1. LiLa4Cd3 [I4/mmm, no. 139]: r²SCAN μ_La 0.17 μ_B